DFT results

When NbNaS₃ (space group R3̄) is calculated with DFT-PBEsol, the calculated Eg^dir is 1.440 eV.
When In₂Pt₂AgLa (space group Cccm) is calculated with r2SCAN+SOC, the volume per atom is 21 Å3/atom.
When Ti4ZnC2S (space group P-6m2) is calculated with SG4, the formation energy from the elements is -1.0 eV atom⁻¹.
We ran PET-OMat-S (machine-learned potential) on Al₂Pt₄ScY (space group P6̄m2) and found that its lowest Γ-point phonon frequency excluding acoustic modes (imaginary reported as negative) is 60.10 1/cm.